DFT results

trigonal Hf4 S6 Se4 Sn1 [#156], pressurized to 0.5 GPa | DFT-LDA | theoretical smallest direct gap: 1.178 eV
rhombohedral Li1 O6 Pb2 Sc1 [#146] | MACE-MPA-0 (machine-learned potential) | elastic constant C44: 49.82 GPa | Poisson's ratio (Hill average): 0.257 | longitudinal speed of sound in a polycrystal: 4.710 km/s | transverse speed of sound in a polycrystal: 2.693 km/s | elastic Debye temperature: 377.6 K
rhombohedral Ba1 O6 Sr1 Zr2 [#160], pressurized to 10 GPa | GGA-PBEsol | lattice constant a: 5.772 Å | lattice constant c: 14.14 Å | density: 6.146 g/cm³ | change in volume: -5.468 %
monoclinic Ga1 I4 In2 Li1 [#10] | r²SCAN | electron effective mass: 0.28 electron masses
tetragonal Cd3 Ga1 In4 Zr8 [#139] | GGA-PBEsol | density of states within about 0.4 eV of the Fermi level: 0.734 states/eV per atom
trigonal Al1 As2 In2 Sb1 [#164], -1% (0001) biaxial strain | DFT-LDA | density of states within about 0.2 eV of the Fermi level: 0.464 states/eV per atom
trigonal Al1 Ni1 Ru1 [#156] | MS-B86bl | magnetic moment: 0.2 μB per atom
Bi2SbS2 [C2/m] | LAK | formation energy: -0.3 eV per atom
rhombohedral Co1 Mn3 Pb2 V2 [#160] | HSE (remark: doubtful) | theoretical band gap: 0.6 eV
tetragonal Np2 S5 [#137] | PET-OMat-S (machine-learned potential) | elastic constant C44: 22.72 GPa | Poisson's ratio (Hill average): 0.319 | longitudinal speed of sound in a polycrystal: 3.962 km/s | transverse speed of sound in a polycrystal: 2.042 km/s | elastic Debye temperature: 253.1 K
hexagonal Nb4 Zn3 [#191] | r²SCAN | volume: 16 Å³ per atom
tetragonal Cu2 Sn2 Y1 [#129], -2% (001) biaxial strain | GGA-PBEsol (remark: doubtful) | energy relative to the unstrained cell: 6.120 meV/atom